Calculated properties

| Compound | System | Functional | Remark | Result |
|---|---|---|---|---|
| H/Ge(111) at a coverage of one H on every top-layer Ge atom | etch step (*Ge)Ge(OH)3 + H2O(g) → *GeH + Ge(OH)4(g) (H2O breaking the last Ge-Ge back bond), in-plane cell area of 1.25 nm² | HSE06-D3(BJ)//r²SCAN+rVV10 with a ωB97M-V cluster correction | r2SCAN+rVV10 missed its lab check on barriers | E(TS) − E(adsorbed reactants) 1.96 eV; relative TS energy (separated reactants = 0) 1.49 eV; Ea,rev (from adsorbed products) 1.37 eV |
| otherwise H-terminated Ge(001)-(2×1) | reaction SiHCl3(g) → SiHCl2* + Cl* (dissociative adsorption; SiHCl2 goes to the Ge atom and Cl to the Sn atom) at neighbouring atoms of two dimers in one row (bare Ge and bare Sn), surface supercell of 2.56 nm² | rev-vdW-DF2//r²SCAN+rVV10 | r2SCAN+rVV10 missed its lab check on barriers | surface reaction barrier from the adsorbed reactant, E_act 0.49 eV; saddle-point energy relative to the separated reactants 0.06 eV; backward reaction barrier 1.32 eV; overall energy barrier (largest rise from any state to a later one) 0.49 eV |
| fluorinated α-Al2O3(0001) with 15.3×10¹⁴ F/cm² | ligand transfer F* + AlCl2(CH3) → Cl* + AlFCl(CH3), which hands Cl to a top Al atom (originally bonded to 3 O and 3 F), cell area 1.37 nm² | r²SCAN+rVV10 | this method missed its lab check on barriers; a surface atom is also pulled from its site | forward activation barrier starting from the adsorbed reactant 1.46 eV; transition-state energy vs. reactants at infinite separation 1.06 eV; reverse activation barrier relative to the adsorbed products 0.27 eV |
| uncovered W(110) surface | reaction AlHMe2 → AlMe2* + H* (dissociative adsorption), surface supercell of 1.13 nm² | r²SCAN+rVV10 | this method missed its lab check on barriers; a barrierless path may exist; a lower path may exist | surface reaction barrier from the adsorbed reactant, E_act 0.11 eV; saddle-point energy relative to the separated reactants -2.99 eV; backward reaction barrier 0.20 eV |
| otherwise H-covered Si(110) | reaction GeCl3* + H* → GeCl2* + HCl(g) (elimination from an adsorbed fragment; the group's Cl leaves with the other site's H) at two bonded surface atoms (Si-GeCl3 and Si-H), 1.25 nm² cell | rev-vdW-DF2//r²SCAN+rVV10 | not checked against measurements; the saddle may be that of another motion | barrier height ΔE‡ 2.18 eV; activation barrier for the reverse reaction, starting from the adsorbed products 0.27 eV |
| InF3 (01-12) surface | ligand transfer F* + Zn(CH3)2 → CH3* + ZnF(CH3), which hands CH3 to a top In atom (originally bonded to 6 F), cell area 1.17 nm² | rev-vdW-DF2//r²SCAN+rVV10 | r2SCAN+rVV10 missed its lab check on barriers; a barrierless path may exist; a lower path may exist; the saddle may be that of another motion | forward activation barrier starting from the adsorbed reactant -0.02 eV; transition-state energy vs. reactants at infinite separation -0.23 eV; reverse activation barrier relative to the adsorbed products 0.98 eV |
| α-quartz SiO2(0001) with a geminal silanol density of 9.7 nm⁻² | etch step (*O)SiF3 + HF(g) + MeOH(g) → *OH + CH3OH(g) + SiF4(g) (HF breaking the last Si-O back bond, with MeOH as the proton's relay; once the site has reacted with 1 HF), in-plane cell area of 1.44 nm² | rev-vdW-DF2//r²SCAN+rVV10 | r2SCAN+rVV10 missed its lab check on barriers | E(TS) − E(adsorbed reactants) 1.21 eV; relative TS energy (separated reactants = 0) -0.13 eV; Ea,rev (from adsorbed products) 0.71 eV; overall activation barrier including desorption (largest uphill energy difference from any state to a later one) 1.21 eV |
| hydrogenated amorphous silicon, with 10% H (modelled as H12Si108) | reaction Si-H + HCl → Si-Cl + H2 of one molecule with one Si-H bond, at the bond with the lowest transition state found | rev-vdW-DF2 on r²SCAN+rVV10 geometries | barely checked against measurements; a learned potential made the glass; probably about 0.2 eV too low, to judge by coupled cluster on molecules; a higher saddle may lie on the way | barrier to reaction from the molecule's energetically most favourable state beside the bond 0.90 eV |
| diamond(111), with one F on each top C atom | etch step (*C)3CF + HF(g) → (*C)2CF2 + *CH (HF breaking the C-C back bond), 0.88 nm² cell | r²SCAN+rVV10 | this method missed its lab check on barriers | E(TS) − E(adsorbed reactants) 9.86 eV; relative TS energy (separated reactants = 0) 9.74 eV; ΔE‡_rev 1.82 eV; overall energy barrier (largest rise from any state to a later one) 9.86 eV |
| OH-covered wurtzite ZnO(0001) with 5.6 bridging OH groups per nm² | reaction O-H* + SiH(NMe2)3 → O-SiH(NMe2)2* + HNMe2 (first ligand exchange), surface supercell of 1.08 nm² | HSE06-D3(BJ)//r²SCAN+rVV10 | r2SCAN+rVV10 missed its lab check on barriers; a higher saddle may lie on the way; a more strongly bound state lies off this path; the polar slab has an unscreened field | surface reaction barrier from the adsorbed reactant, E_act 0.76 eV |
| a-HfF4 | ligand transfer F* + SOCl2 → Cl* + SOFCl, which hands Cl to a top Hf atom (originally bonded to 6 F), cell area 1.39 nm² | HSE06-D3(BJ)//r²SCAN+rVV10 | r2SCAN+rVV10 missed its lab check on barriers; a lower path may exist; one site of one small amorphous model; the barrier may be largely the molecule's release from another site | forward activation barrier starting from the adsorbed reactant 1.00 eV; transition-state energy vs. reactants at infinite separation 0.01 eV; reverse activation barrier relative to the adsorbed products 0.22 eV; maximum energy climb along the path through desorption, from any state to a later one 1.08 eV |
| hydroxylated β-Ga2O3 substrate, (010) face, OH site density 5.8 nm^-2 (terminal) and 5.8 nm^-2 (bridging) | reaction OH* + AcOH → OAc* + H2O (surface group's replacement), surface supercell of 1.37 nm² | HSE06-D3(BJ)//r²SCAN+rVV10 | not checked against measurements | surface reaction barrier from the adsorbed reactant, E_act 0.00 eV; saddle-point energy relative to the separated reactants -1.23 eV; Ea,rev (from adsorbed products) 0.01 eV; overall barrier height, largest energy difference between any state and a later, higher one, counting desorption 0.64 eV |
| hydroxylated bixbyite Y2O3(111) (3.1 bridging OH nm⁻²) | reaction O-Y(C5H5)2* + H2O → O-Y(C5H5)(OH)* + CpH (co-reactant's ligand exchange; following O-H* + YCp3 → O-Y(C5H5)2* + CpH; the grafted Y is bonded to one O and one OH of the surface), surface supercell of 1.94 nm² | HSE06-D3(BJ)//r²SCAN+rVV10 | r2SCAN+rVV10 missed its lab check on barriers; the barrier may be largely the molecule's release from another site | surface reaction barrier from the adsorbed reactant, E_act 1.22 eV; saddle-point energy relative to the separated reactants 0.16 eV; Ea,rev (from adsorbed products) 0.50 eV; overall barrier height, largest energy difference between any state and a later, higher one, counting desorption 1.28 eV |
| bare monoclinic HfO2(001) | etch step *HfF2 + HF(g) → *HfF2-F + H (on 1 O), where F is shared with Hf (HF splitting its H-F bond; once the site has reacted with 2 HF), 1.06 nm² cell | r²SCAN+rVV10 | not checked against measurements; a barrierless path may exist; a higher saddle may lie on the way; a lower path may exist; the saddle covers only a later part of the step; the saddle may be that of another motion; the surface is metastable, as it has a lower form | forward activation barrier starting from the adsorbed reactant 0.35 eV; transition-state energy vs. reactants at infinite separation -0.30 eV |
| β-Si3N4(0001) with 6.0 NH2 and 6.0 NH per nm² | reaction N-H* + Ta(NtBu)(NMe2)3 → N-Ta(NtBu)(NMe2)2* + HNMe2 (first ligand exchange), 1.50 nm² cell | r²SCAN+rVV10 | this method missed its lab check on barriers | E(TS) − E(adsorbed reactants) 0.71 eV; relative energy of the TS (separated reactants = 0) -0.21 eV; activation barrier for the reverse reaction, starting from the adsorbed products 0.61 eV; largest energy rise from any state to any later state along the reaction coordinate, including product desorption 0.71 eV |
| F-terminated Si0.5Ge0.5(100)-(2×1) with one F per dimer atom | etch step F2(g) → F (on a further Si) + F (on the site's neighbour Ge and a further Ge), with the surface's Ge-Ge parted (the first reaction of F2 near the Si-Ge back bond of (*Ge)2(*GeF)SiF), at a site with one Si that starts bonded to F at 1.59, Ge at 2.38, Ge at 2.39 and Ge at 2.46 Å, 1.22 nm² cell | rev-vdW-DF2//r²SCAN+rVV10 | r2SCAN+rVV10 missed its lab check on barriers; another bond may react more easily; one random arrangement of the alloy | E(TS) − E(adsorbed reactants) 0.02 eV; relative TS energy (separated reactants = 0) -0.14 eV; ΔE‡_rev 5.01 eV; overall energy barrier (largest rise from any state to a later one) 0.02 eV |
| amorphous SiOCN with 11% H (modelled as Si40O40N18C10H14) | reaction Si-O + H2S → Si-SH + H-O of one molecule with one Si-O bond, at the bond with the lowest transition state found | PBE0-D3(BJ) on r²SCAN+rVV10 geometries | barely checked against measurements; the glass is a bond-switching model; probably about 0.2 eV too low, to judge by coupled cluster on molecules | barrier to reaction from the molecule's energetically most favourable state beside the bond 1.57 eV |
| otherwise clean germanium(001)-2×1 with one gallium atom bonded to the first atom as its dimer partner | reaction Cl* + H* → HCl(g) (recombinative desorption) at neighbouring atoms of two dimers in one row (Ge-Cl and Ge-H), surface supercell of 2.56 nm² | HSE06-D3(BJ)//r²SCAN+rVV10 | r2SCAN+rVV10 missed its lab check on barriers; the saddle may be that of another motion | E_act 1.85 eV; Ea,rev (from adsorbed products) 0.08 eV |
| hydroxylated (110) face of rutile SnO2 with 4.7 terminal OH and 4.7 bridging OH per nm² | reaction O-H* + O-SnMe(NMe2)2* → (O)2SnMe(NMe2)* + HNMe2 (later ligand exchange; following O-H* + SnMe(NMe2)3 → O-SnMe(NMe2)2* + HNMe2; the grafted Sn is bonded to one O and one OH of the surface), surface supercell of 1.29 nm² | HSE06-D3(BJ)//r²SCAN+rVV10 | r2SCAN+rVV10 missed its lab check on barriers; sensitive to the slab's thickness | E_act 0.40 eV |
| bare GaP(110) | etch step *GaCl + HCl(g) → *GaCl-Cl + H (on 1 P), where Cl is shared with Ga (HCl splitting its H-Cl bond; once the site has reacted with 1 HCl), 1.25 nm² cell | ωB97M-V//r²SCAN+rVV10 | not checked against measurements; a higher saddle may lie on the way; the saddle covers only a later part of the step | energy barrier from the start of the reaction path 1.10 eV; transition-state energy vs. reactants at infinite separation -0.51 eV |
| uncovered TiN(100) surface | reaction TiCl3* → TiCl2* + Cl* (further dissociation; following TiCl4 → TiCl3* + Cl*; the grafted Ti is bonded to one N of the surface), surface supercell of 1.16 nm² | rev-vdW-DF2//r²SCAN+rVV10 | not checked against measurements | E_act 1.10 eV; backward reaction barrier 0.19 eV |
| Ta (110) surface, no adsorbates | etch step CH3F(g) → CH3 (on 3 Ta) + F (on 3 Ta) (CH3F breaking its C-F bond), cell area 1.23 nm² | RPBE//r²SCAN+rVV10 | not checked against measurements | forward activation barrier starting from the adsorbed reactant 0.61 eV; transition-state energy vs. reactants at infinite separation 0.70 eV; backward reaction barrier 3.24 eV; overall barrier (largest rise from any state to a later one) 0.70 eV |
| α-AlF3(01-12), five-coordinated site | ligand transfer F* + Ga(NMe2)3 → NMe2* + GaF(NMe2)2, which hands NMe2 to a top Al atom (originally bonded to 5 F), cell area 1.92 nm² | r²SCAN+rVV10 | this method missed its lab check on barriers; a higher saddle may lie on the way; a lower path may exist; the saddle may be that of another motion | forward activation barrier starting from the adsorbed reactant 1.79 eV; transition-state energy vs. reactants at infinite separation -1.72 eV; reverse activation barrier relative to the adsorbed products 0.96 eV |
| hydroxylated hexagonal La2O3(0001) surface with 10.0 OH/nm² | reaction O-H* + O-AlCl2* → (O)2AlCl* + HCl (later ligand exchange; following O-H* + AlCl3 → O-AlCl2* + HCl; the grafted Al is bonded to one O and one OH of the surface), surface supercell of 1.20 nm² | rev-vdW-DF2//r²SCAN+rVV10 | r2SCAN+rVV10 missed its lab check on barriers; the initial surface has a lower form; the products lie above the transition state; the saddle covers only part of the step | E_act 0.26 eV |
| GaN (10-10) surface, otherwise clean | reaction GeH4(g) + NH2* → NH(GeH3)* + H2(g) (exchange with a surface group; the two bonds swap partners) at a surface Ga atom, H on an adjacent N, 1.32 nm² surface cell | HSE06-D3(BJ)//r²SCAN+rVV10 | not checked against measurements | reaction barrier starting from an intermediate, E_act 1.02 eV; saddle-point energy relative to the separated reactants -0.14 eV; Eb,rev from an intermediate state 0.88 eV |
| bare WC(0001), ending in W | etch step CHF3(g) → CHF2 (on 3 W) + F (on 3 W) (CHF3 breaking its C-F bond), 0.88 nm² cell | rev-vdW-DF2//r²SCAN+rVV10 | not checked against measurements | forward activation barrier starting from the adsorbed reactant 1.15 eV; transition-state energy vs. reactants at infinite separation 0.99 eV; backward reaction barrier 2.67 eV; overall barrier (largest rise from any state to a later one) 1.15 eV |
| amorphous SiBCN with 8% H (modelled as Si28B24N54C8H10) | reaction B-N + CH3OH → B-OCH3 + H-N of one molecule with one B-N bond, at one 1.45 Å bond picked for a low transition state, with the attacked B bonded to 3 N, and the leaving N to 1 H and 2 B at angles of 104° and 118° to the bond | r²SCAN+rVV10 | barely checked against measurements; the glass is a bond-switching model; this glass's gap and easiest reactions may be those of defects; probably about 0.2 eV too low, to judge by coupled cluster on molecules; next to no barrier is left with zero-point energy; the attacked bond doesn't fully break | barrier to reaction from the molecule's energetically most favourable state beside the bond 0.06 eV |
| adsorbate-free InN(11-20) | reaction Ga(C2H5)3(g) → Ga(C2H5)2* + C2H5* (dissociative adsorption; Ga(C2H5)2 goes to the N atom and C2H5 to the In atom) at two bonded surface atoms (bare In and bare N), surface supercell of 1.40 nm² | HSE06-D3(BJ)//r²SCAN+rVV10 | r2SCAN+rVV10 missed its lab check on barriers | surface reaction barrier from the adsorbed reactant, E_act 0.27 eV; saddle-point energy relative to the separated reactants -2.26 eV; backward reaction barrier 0.39 eV |
| hydroxylated anatase TiO2(001), OH_t density = 4.7 nm⁻² (t = terminal) | reaction O-Ti(NMe2)3* → O-TiH(NMe2)2* + MeN=CH2 (β-hydride elimination; following O-H* + Ti(NMe2)4 → O-Ti(NMe2)3* + HNMe2; the grafted Ti is bonded to one O of the surface), surface supercell of 1.28 nm² | HSE06-D3(BJ)//r²SCAN+rVV10 | not checked against measurements; the saddle may be that of another motion; the starting surface has a lower form | E_act 2.25 eV; Ea,rev (from adsorbed products) 0.45 eV; overall barrier height, largest energy difference between any state and a later, higher one, counting desorption 2.64 eV |